Calculated properties

clean Ge(100)-p(2×2) buckled-dimer surface after addition of 6.3 F atoms per nm², recoil ejection of GeF from the surface, kick along the outward normal to the group GeF as a whole, which has 3 Ge-Ge bonds to the surface and whose Ge lies 1.64 Å below the highest atom, 1.28 nm² cell at 0 K; r2SCAN molecular dynamics (remark: this method missed its lab check on differences between elements' cohesive energies; the threshold for a recoil of one of its atoms alone could be quite different); recoil energy at the ejection threshold 5.91 eV; ratio of threshold recoil energy to frozen-atom removal energy 1.25
α-quartz GeO2 in P3121, Mg on Ge's site, charge +2, spin 2, about C1 symmetry, nucleus: Ge with 4 O at 1.74 to 1.80 Å, 1.8 Å from the atom with the most spin; DD-PBE0 on HSE06 geometries (remark: a lower, rearranged state exists; the ground state is unsure; the isotropic part lacks core polarization); isotropic ⁷³Ge hyperfine constant 6.15 MHz; ⁷³Ge anisotropic hf coupling A_aniso (A∥ = A_iso + 2A_aniso) 0.07 MHz
N1 Ta1 in P-6m2, (10-10) cleavage through a layer of substitutional Re on Ta sites, WC-type structure, 2.95 Re per nm² or 1 per 4 primitive cells of the plane, neutral cell, cut between atomic planes 1.70 Å apart, with N outermost on one side and Ta on the other; r²SCAN (remark: r2SCAN probably overstates the clean faces' magnetism); unrelaxed separation energy at an opening displacement of 2.2 Å 5.473 J m-2; energy per unit area to pull the two halves far apart without relaxation 5.703 J m-2
gaseous ZrCl2I, name: dichloroiodozirconium; binary-encounter-Bethe (BEB) theory on G0W0 levels//ωB97X-D3(BJ) (remark: not checked against measurements); electron-impact TICS at 10 eV 0.221 Å²; electron-impact TICS at 12 eV 1.10 Å²; electron-impact TICS at 15 eV 3.99 Å²; electron-impact TICS at 20 eV 8.30 Å²; electron-impact TICS at 30 eV 13.3 Å²; electron-impact TICS at 50 eV 16.6 Å²
monolayer-H-terminated 4H-SiC(000-1), one H per surface C atom, after adsorbing 4.1 H per nm², removal of one surface atom as SiH(g), 0.98 nm² cell; HSE06//r2SCAN+rVV10 (remark: not checked against measurements; a rebuilt layer, which a real surface needn't reach; an upper bound; on the hexagonally stacked one of this polytype's two terraces); ΔE_removal at the most favorable site found, with any ligands drawn from the surface 9.16 eV
perovskite CaTiO3 with 1 substitutional W_Ti and 1 V_Ca in 8 formula units, lowest arrangement found, stress-free, space group P1, pseudocubic axes a ≤ b ≤ c; r2SCAN+rVV10 (remark: not checked against measurements; the perovskite cell's tilts and polarity may come from its cation order; the cell is polar, so this may be a frozen ferroelectric's response; includes local shifts around the defects); ionic polarisation using formal charges 12.0 μC cm⁻²
one Ta atom on free-standing monolayer h-BN with a single B vacancy, at 4% biaxial tension, where it lands; r2SCAN+rVV10; QTAIM charge of Ta 1.63 e; local magnetic moment on the Ta atom from Hirshfeld partitioning 1.68 Bohr magnetons; spin moment of the whole cell (N↑ − N↓) 2 Bohr magnetons; shortest tantalum–nitrogen distance 1.93 Å
β-Si3N4(10-10) carrying NH2 at 4.5 per nm² and NH at 4.5 per nm², with 1.5 NH2 per nm² converted to Br, 1.32 nm² cell; r2SCAN+rVV10; ΔE_vac vs. the unmodified surface (referenced to the potential deep in the slab) 0.68 eV
reaction CoCp2(g) + CH3CH2OH(g) → Co(s) + 2 CpH(g) + CH3CHO(g); ωB97M(2) with measured sublimation enthalpies (remark: the same calculation in ωB97M-V missed its lab check); ΔH_rxn(298 K) 1.69 eV
decomposition of surface-bound MoO2 to surface-bound MoO and O on Mo(110) with 7.1 coadsorbed C atoms per nm², 1.12 nm² cell; harmonic transition-state theory on r2SCAN+rVV10//rev-vdW-DF2 (remark: the same calculation in rev-vdW-DF2 missed its lab check on clean surfaces' barriers; the surface itself rearranges; the layer has a lower arrangement that the search missed; the search may have missed a lower arrangement of the layer; may include a further rebuilding of the surface); log10 of the rate constant of the forward reaction in s⁻¹ at 200 °C -2.2; log10 of the rate constant of the forward reaction in s⁻¹ at 300 °C 0.5; log10 of the rate constant of the forward reaction in s⁻¹ at 400 °C 2.4
cubic Y2O3 in Ia-3, Al on Y's site next to a vacancy of O, charge -1, spin 1/2, on the Y site with 6 O at a mean 2.28 Å, about C1 symmetry, nucleus: Y with 5 O at 2.18 to 2.34 Å, 4.12 Å from the atom with the most spin; r2SCAN on HSE06 geometries; N↑ − N↓ in the atom's Voronoi cell 0.201 electrons
iPr-dad adsorbed on Ni/Si-terminated NiSi(010) (axes b < a < c), iPr-dad: 1,4-diisopropyl-1,4-diazabutadiene; rev-vdW-DF2 (remark: this method missed its lab check); ΔE_ads (negative for stable adsorption) -3.28 eV; E_form (ref. CH4(g), NH3(g), H2(g)) 5.02 eV
the reaction RuF5* → RuF4* + F* on Ru/Si-terminated CsCl-type RuSi(110) precovered with 7.2 CH3 per nm², 0.97 nm² cell; harmonic transition-state theory on RPBE//rev-vdW-DF2 (remark: the saddle has no imaginary mode on a rigid slab; the surface itself rearranges; the layer rearranges into a higher form than its reference, and a lower one may exist; the saddle is mainly another motion than the bond's breaking; may be too fast, as any rise to the separated fragments isn't counted); log10 of the reactive sticking coefficient at 300 °C, neglecting site blocking by the layer -10.2
Mn_6 on clean RuAl(110), lowest heaped or upright form; PBEsol; shortest Mn-Mn distance in the cluster 2.12 Å; nearest-neighbor distance to a surface Ru atom 2.43 Å; Bader net charge on the supported cluster (positive = electron-deficient) 0.66 e; Hirshfeld-partitioned net spin moment on the supported cluster 18.1 Bohr magnetons; E_adh (vs. isolated cluster at its as-adsorbed geometry, positive if bound) 13.76 eV
the reactant complex of the gas-phase ligand exchange CrO2Cl2 + AlI3 → CrO2ClI + AlClI2, singlet; ωB97X-D3(BJ); S_rel (298 K, 1 bar, separated reactants as zero) -164.3 J/(mol K); additional inter-reactant O–Al bond distance 1.96 Å; Mayer bond order (MBO) of the additional O–Al bond linking the reactants 0.48; sum of Hirshfeld atomic charges Σq over the fragment from reactant 1 0.20 e
interstitial H in the subsurface of Si-terminated Mo3Si(110), the most weakly bound atom of an adsorbed layer of 10.3 H atoms/nm² (7 per cell), with the others left on the surface, most stable site 2.15 to 4.3 Å deep; rev-vdW-DF2; height h of H above the top atoms of the bare surface -4.08 Å; shortest H–Mo distance 1.80 Å; distance d_H–H to the nearest neighbouring H of the overlayer 5.06 Å; Bader net atomic charge Q(H) -0.45 e
clean Ru(0001) surface, band of the skeletal bend at CH bonded to two C and Co (mixed with the antisymmetric Co-C stretch of CH bonded to two C and Co; 2 modes per cell) at the reacting site after the step CoCp(CO)2 → Co(C5H5)(CO)* + CO*, 1.0 nm² cell; r2SCAN+rVV10 (remark: the product may have lower forms); share of the assigned vibration in the band 74 %
interstitial hydrogen near the GeO2/Ge(111) heterointerface, 6.2 Å into the Ge from interface 1, bonded to 2 Ge at charge +1, bonded to 1 Ge at charge -1; HSE06 (remark: one site in one model); net spin moment of the cell at charge -1 0.00 Bohr magnetons; H–Ge bond length, the shortest bond of the H atom, in charge state -1 1.648 Å; IAO atomic charge of H for the defect in charge state -1 -0.17 e
slab of W(110) with preadsorbed O (0.50 ML, 2×1 pattern, threefold hollow positions) and 3.5 F atoms subsequently adsorbed per nm², reaction F(g) → F(surface), 1.13 nm² cell; RPBE//r2SCAN+rVV10 (remark: r2SCAN+rVV10 missed its lab check); mean reaction energy between zero coverage and this coverage -4.30 eV
gas-phase dissociative ionization e⁻ + RhCp(NCMe) → Rh(NCMe) + Cp⁺ + 2 e⁻, NCMe: acetonitrile; PBE0-D3(BJ)//ωB97X-D3(BJ) (remark: not checked against measurements); minimum energy thermochemically required for the reaction at 0 K 11.71 eV
an extra Re atom in amorphous Ta40W35Si25, relaxed from the largest voids, mean over sites; RPBE on r2SCAN geometries (remark: not checked against measurements; a learned potential made the glass; the glass settled further at some sites); solution energy relative to bulk Re 0.78 eV
rutile SnO2 in P42/mnm, Fe on Sn's site, charge -1, 5 unpaired electrons, no free-carrier scattering, 1e20 defects/cm³, averaged over directions; r2SCAN + T-matrix and Boltzmann transport (remark: this method missed its lab check on dopants that give free carriers; the defect's scattering is probably a little low; leaves out scattering by the defect's spin or reorientation); phonon thermal conductivity at 300 K with defect-induced force-constant changes but no mass difference 41.1 W/(m K)
Ge4 S1 Se3 in P-1, phosphorus at an interstitial site, an ordered alloy; DD-RSH-CAM (remark: a lower state may be missing; a further charge may be stable; this method missed its lab check); minimum stable charge q_min -1 e
amorphous In-Ga-O with In:Ga = 2:1, In atom (bonded to 6 O; 3.50 Å from the defect) at an O vacancy (charge +2; the missing O was bonded to 4 In; nearest metals In at 2.2 Å, In at 2.4 Å, In at 2.6 Å, In at 2.7 Å and In at 3.5 Å); LAK on r2SCAN geometries (remark: such values missed their lab check, which had only other elements; a learned potential made the glass; the sign means little, as η is near 1); ¹¹⁵In quadrupolar coupling constant C_Q 116 MHz
gas-phase dissociative electron attachment e⁻ + PMe2(tBu) → PMe(tBu) + CH3⁻; ωB97M-V//ωB97X-D3(BJ) (remark: not checked against measurements); minimum energy thermochemically required for the reaction at 0 K 3.11 eV
pristine In0.5Ga0.5As(110), recoil ejection of In from the surface, kick 50° from the outward normal at a random open azimuth to the In atom, which has 3 In-As bonds to the surface and lies 0.71 Å below the highest atom, 1.46 nm² cell at 0 K, one trajectory after a recoil of 9.646 eV; r2SCAN molecular dynamics (remark: may be off, as the trajectory didn't conserve energy well); upward displacement of the In atom at 164.8 fs 3.52 Å; upward displacement of the In atom at 193.19 fs 4.01 Å; upward displacement of the In atom at 228.95 fs 4.53 Å; upward displacement of the In atom at 269.92 fs 5.02 Å
zinc-blende GaAs in F-43m, Pd on Ga's site, net spin 3 μB at charge 0 and 2 μB at charge -1; DD-r2SCAN (remark: the spin is unsure; such barriers missed their lab check, and real ones can be far lower); Marcus barrier height for electron trapping at the defect with charge 0 0.70 eV; Marcus hole-capture barrier, q = -1 0.35 eV
reaction of Ti(NH2)I3 with NH3 to form Ti(NH2)2I2 and HI in the gas phase; transition-state theory with Eckart tunneling on ωB97M-V//ωB97X-D3(BJ) (remark: this method missed its lab check on rates); log10(k_∞/k_coll) at 100 °C -11.6; log10(k_∞/k_coll) at 200 °C -10.1; log10(k_∞/k_coll) at 300 °C -9.1; log10(k_∞/k_coll) at 400 °C -8.4
amorphous 3:1:1 indium-gallium-zinc oxide, O atom (bonded to 3 In; 3.10 Å from the defect) at an O vacancy (charge +2; the missing O was bonded to 2 In and 2 Zn; nearest metals Zn at 2.2 Å, In at 2.5 Å, Zn at 2.6 Å, In at 2.7 Å and Zn at 3.6 Å); r²SCAN (remark: not checked against measurements; a learned potential made the glass; without the cell's charged background, about 0.2 eV higher per unit of positive charge; with the core hole its sign may differ); initial-state ΔBE(O 1s) vs. the O mean in the defect-free film 0.01 eV; initial-state ΔBE(O 1s) vs. the same atom without the defect 0.35 eV
amorphous 1:3:2 indium-gallium-zinc oxide, O atom (bonded to 1 In and 2 Ga; 2.81 Å from the defect) at an O vacancy holding one H (charge +1; as H on metal; the missing O was bonded to 3 Ga; nearest metals Ga at 1.8 Å, Ga at 1.8 Å, Ga at 3.3 Å, Ga at 3.4 Å and Ga at 3.4 Å); r²SCAN (remark: such values missed their lab check; a learned potential made the glass); electric quadrupole coupling constant C_Q of the O-17 nucleus 5.21 MHz; EFG asymmetry parameter η 0.47
α-Al2O3 in R-3c, Bi on Al's site, charge +2, no free-carrier scattering, 1e20 defects/cm³, averaged over directions; PBEsol (partly with r2SCAN force constants) + T-matrix and Boltzmann transport (remark: the same calculation in r2SCAN missed its lab check on dopants that give free carriers; the defect's scattering is probably a little low; may not be converged in the phonon mesh); lattice thermal conductivity suppression (1 − κ_L/κ_L,0) at 300 K 36 %; 300 K thermal resistivity rise due to defects 16 m K/kW
an isolated pair of neutral Os and Tl atoms, lowest electronic state found, relative to the separate atoms; scalar-relativistic r2SCAN (remark: not checked against measurements); interaction potential at an internuclear distance of 1 Å 351.8 eV; interaction potential at an internuclear distance of 1.1 Å 224.4 eV